Q: What does G0W0 with spin-orbit coupling give for In5P3S3 (Pmm2)?
A: The calculated Eg is 1.87 eV.